First-principles data

non-crystalline Ga-Zn oxide of metal composition Ga:Zn = 1:5, O atom (neighbours Ga at 1.88 Å (which has 4 O), Zn at 1.94 Å (4 O), Zn at 2.00 Å (4 O), Zn at 2.01 Å (4 O)), no defects, quench #7 by r2SCAN ΔSCF (remark: not checked against measurements; a learned potential made the glass) -> ΔBE(O 1s) relative to the O mean in the defect-free film 0.63 eV
silicon, pair made of a vanadium interstitial and substitutional Au, spin state with total moment 1 μB for defect charge +1 and 2 μB for defect charge 0 by HISS (remark: may be a broken-symmetry spin state; the carrier changes its orbital on the way; from an extrapolated curve; such barriers missed their lab check, and real ones can be far lower) -> ΔEb for hole capture, q = 0 (classical, from potential energy curves along the configuration coordinate) 0.18 eV
zircon-type hafnium orthosilicate, pair made of Y at the Hf position and B at the Si position, charge -1, spin 1/2, about Cs symmetry, nucleus: Si with 4 O at 1.62 to 1.63 Å, 4.84 Å from the atom with the most spin by DD-PBE0 on HSE06 geometries (remark: the isotropic part lacks core polarization) -> A_iso(²⁹Si) 0.95 MHz, anisotropic HF interaction constant b for ²⁹Si (defined by A∥ = a + 2b) -0.33 MHz
amorphous phase of In-Ga-Zn-O with 1:1:2 cation stoichiometry, Ga atom (bonded to 4 O; 3.00 Å from the defect) at interstitial H (charge +1; as a hydroxyl; nearest metals Zn at 2.4 Å, In at 2.6 Å, In at 2.7 Å, Zn at 2.9 Å and Zn at 3.0 Å) by HSE06 on r2SCAN geometries (remark: such values missed their lab check; a learned potential made the glass) -> quadrupole interaction constant C_Q of the ⁷¹Ga nucleus -17.0 MHz
SiO2(101) (α-cristobalite, 4.9 single silanols/nm²), band of the O-H stretch of weakly hydrogen-bonded OH bonded to Si (4 modes per cell) at the reacting site before the step O-MoOCl3* + H2O → O-MoOCl2(OH)* + HCl (earlier: MoOCl4 binds at O-H and loses Cl as HCl), computational cell 1.6 nm² in area by r2SCAN+rVV10 (remark: such values missed their lab check in r2SCAN+rVV10) -> intensity-weighted centroid of the harmonic frequencies 3749 cm^-1, harmonic frequency of the deuterated isotopologue (D replacing H) 2731 cm^-1
gaseous TaCl4(NiPr2), name: tetrachloro(diisopropylamido)tantalum by binary-encounter-Bethe (BEB) theory on Hartree-Fock orbitals with an ωB97M-V threshold (remark: not checked against measurements) -> maximum of the total ionization cross section σ_ion(E) for electron collisions 32.4 Å², E(σ_max) for electron-impact ionization 76 eV
wz-GaN:Li,Ti with 8.33% Li and 16.7% Ti as percentages of all cation sites, cell and ions relaxed to zero stress, single Ga36Ti8Li4N48 SQS cell by r2SCAN+rVV10 -> mean Born effective charge of gallium at right angles to the c axis 2.73 e, mean transverse (Born) effective charge Z*T of Ga for displacement and polarization along c 2.86 e, mean Born effective charge of titanium at right angles to the c axis 3.56 e, mean transverse (Born) effective charge Z*T of Ti for displacement and polarization along c 3.83 e, mean Born effective charge of lithium at right angles to the c axis 0.94 e, mean transverse (Born) effective charge Z*T of Li for displacement and polarization along c 1.07 e
monoclinic ZrO2(001) hydroxylated to 7.5 bridged OH groups/nm², C atom (in C4H10AlO; bonded to 3 H and C; one of 2 alike) of the adsorbed product of the step O-H* + AlMe2(OiPr) → O-AlMe(OiPr)* + CH4, at a coverage of 0.93/nm² by HSE06 ΔSCF on r2SCAN+rVV10 geometries (remark: not checked against measurements; the product may have lower forms) -> C 1s core-level shift with respect to C bound to 3 H and one C in gas-phase dimethylaluminum isopropoxide (DMAI) -0.86 eV